Calculated properties

Calculations on a (101) slab of V5RhPt4 (P4/mmm) (10.6 Å thick film) with r²SCAN+SOC yield a density of states within about 0.2 eV of the Fermi level of 0.926 states/eV per atom.
With HSE06, we obtain for a (100) slab of HfVO4 (C2/m) (12.1 Å thick film) an electron affinity of 3.47 eV.